First-principles data

Compound & Space group & Case & expt. & Method & Remark & Result \\
\hline
Ga$_{8}$TeSe$_{4}$S$_{3}$ & #156 & - & - & HSE06+D3 & - & theoretical smallest direct gap 1.104 eV \\
fergusonite NbYO$_{4}$ & - & -2.25% biaxial strain in the (010) plane & unstrained NbYO4 (C2/c): optical gap 4.4 eV (luminescence excitation spectrum) & LDA & - & theoretical smallest direct gap 3.747 eV \\
Al$_{2}$Ga$_{3}$InAs$_{2}$Sb$_{4}$ & #1 & +1% uniaxial strain along [010] & - & HSE06 & - & theoretical smallest direct gap 0.956 eV; energy relative to the unstrained cell 0.881 meV/atom; uniaxial stress, positive in tension 0.911 GPa \\
Ga3Al3Sb2PAs3 & Cm & -3% uniaxial strain along [100] & - & PBEsol0 & - & theoretical smallest direct gap 2.338 eV \\
Sc$_{2}$Mg$_{2}$S$_{3}$Te$_{2}$ & #164 & - & - & LDA & - & theoretical smallest direct gap 1.784 eV \\
Ga$_{5}$As$_{2}$Sb$_{3}$ & #119 & +2.4% uniaxial strain along [110], other dimensions held & - & HSE06 & - & theoretical smallest direct gap 0.553 eV; energy relative to the unstrained cell 4.159 meV/atom; uniaxial stress, positive in tension 2.293 GPa \\
AlGa$_{6}$As$_{6}$Sb & #160 & - & - & r²SCAN & doubtful: the gap is so narrow that the bands may be crossed or inverted & theoretical smallest direct gap 0.103 eV \\
Cs2NiBrCl5 & I4mm & +1.2% biaxial strain in the (001) plane & - & sX-LDA & - & theoretical smallest direct gap 1.575 eV \\
C$_{6}$H$_{6}$BIO$_{2}$ & #2 & at 1 GPa & - & rev-vdW-DF2 & - & theoretical smallest direct gap 3.220 eV \\
Ta$_{2}$BiGaO$_{8}$ & #8 & - & - & HSE06 & - & theoretical smallest direct gap 4.069 eV \\
SnSrLi$_{2}$Se$_{4}$ & #121 & - & - & evGW@r²SCAN & - & theoretical smallest direct gap 3.626 eV \\
monoclinic Y2O3 & C2/m & +4.5% biaxial strain in the (010) plane & unstrained Y2O3 (Ia-3): band gap 5.6 eV (approximate value) & evGW0@PBEsol & - & theoretical smallest direct gap 5.648 eV \\
Ag$_{2}$MgGeSe$_{4}$ & #121 & - & - & PBEsol0 & - & theoretical smallest direct gap 1.688 eV \\
HfO$_{2}$ & #31 & +1.12% shear strain between [100] and [010] & unstrained HfO2 (phase not stated): smallest direct gap 5.9 eV & HSE06 & - & theoretical smallest direct gap 5.824 eV; energy relative to the unstrained cell 0.402 meV/atom; shear stress 1.031 GPa \\
Ga$_{2}$Al$_{4}$AsBi$_{5}$ & #156 & +2% biaxial strain in the (11-20) plane & - & r²SCAN0 & doubtful & theoretical smallest direct gap 0.600 eV \\
PtZrHfTe$_{6}$ & #8 & - & - & HSE06 & - & theoretical smallest direct gap 0.476 eV \\